Simulation summary

Crystal & Space group & Functional & m_h* (harmonic average over directions) [m_0] & Hill-averaged shear modulus G_H [GPa] & Hill Young's modulus E_H [GPa] & Second-order elastic constant C11 [GPa] & Second-order elastic constant C12 [GPa] \\
\hline
RbKNaAs & No. 216 & DFT-PBEsol & 0.250 & 7.00 & 18.64 & 29.45 & 12.82 \\